Calculated properties

Ru(0001) + 6.0 Cl nm⁻² (terrace), etch step *RuOCl + *Cl → RuOCl2(g) (the Ru is an adatom, and takes Cl from the terrace), in-plane supercell area: 1.01 nm2 by RPBE//r²SCAN+rVV10 (remark: not checked against measurements; a higher saddle may lie on the way; the saddle may be that of another motion) -> activation barrier 0.22 eV, reverse barrier (from the adsorbed products) 0.26 eV
the reaction SiH4* → SiH3* + H* on Si-terminated C54-TiSi2(111) precovered with 7.3 Cl per nm², 1.36 nm² cell by harmonic transition-state theory on RPBE//rev-vdW-DF2 (remark: the layer has a lower arrangement that the search missed; the surface itself rearranges; counts from the reactant's rearranged layer; the top may be too high, as its layer is in a higher form than the reactant's; may include a further rebuilding of the surface; any barrier to entering the layer is left out) -> log10 of the reaction probability per collision from the gas (300 °C, if the layer doesn't block it) -13.0
gas-phase negative ion formation via e⁻ + SiBr₂I → SiBr₂⁻ + I by r²SCAN-D4//ωB97X-D3(BJ) (remark: not checked against measurements) -> thermochemical threshold energy at 0 K 0.14 eV
clean TiN(100) surface, Si atom (bonded to 3 C and Cl) of intact adsorbed SiMe3Cl, 0.86 nm⁻² coverage by r²SCAN+rVV10 (remark: at best metastable, as a reacted form is lower) -> bond length Si-C 1.86 Å, bond length Si-Cl 2.11 Å, height above the adsorbate-free surface's top heavy atom 3.7 Å